First-principles data

* the gas-phase dissociation aniline → C6H6N (SMILES [NH]c1ccccc1) + H: r²SCAN-D4//ωB97X-D3(BJ) (remark: not checked against measurements) D_0 3.70 eV
* gas-phase dissociation WF6(NMe3) → WF5(NMe3) + F: B2GP-PLYP-D3(BJ)//ωB97X-D3(BJ) (remark: not checked against measurements) D_0 3.74 eV
* unimolecular decomposition of MnO₂Cl(g) to MnO₂(g) and Cl(g): r²SCAN-D4//ωB97X-D3(BJ) (remark: not checked against measurements; a ground state's spin is unsure) D_0 3.54 eV
* unimolecular decomposition of GaF(OH)(g) to Ga(OH)(g) and F(g): B2GP-PLYP-D3(BJ)//ωB97X-D3(BJ) (remark: not checked against measurements) D_0 3.21 eV
* gas-phase dissociation AsH2(NHtBu) → AsH(NHtBu) + H: B2GP-PLYP-D3(BJ)//ωB97X-D3(BJ) (remark: not checked against measurements) D_0 2.75 eV
* the gas-phase dissociation TeHI → TeI + H: B2GP-PLYP-D3(BJ)//ωB97X-D3(BJ) (remark: not checked against measurements) D_0 2.42 eV
* the gas-phase dissociation Ti(NMe2)(OH) → Ti(OH) + NMe2: r²SCAN-D4//ωB97X-D3(BJ) (remark: not checked against measurements; a ground state's spin is unsure) D_0 3.53 eV
* unimolecular decomposition of SbFCl₂(g) to SbFCl(g) and Cl(g): ωB97M-V//ωB97X-D3(BJ) (remark: not checked against measurements) D_0 3.47 eV